With DD-RSH-CAM, we obtain for Si at the N position (SiN) in Al₇BN₈ [Cm] (ordered alloy, Wyckoff position 2a, neighbors: 1 B + 3 Al, mean distance 1.83 Å) a distance from the Si atom to its nearest neighbour, N (charge +5) of 1.77 Å, a displacement of the Si atom from the lattice site (charge +5) of 1.58 Å, a distance from the Si atom to its nearest neighbour, N (charge +4) of 1.78 Å, a displacement of the Si atom from the lattice site (charge +4) of 1.41 Å, a distance from the Si atom to its nearest neighbour, N (charge +3) of 1.84 Å and a displacement of the Si atom from the lattice site (charge +3) of 1.32 Å.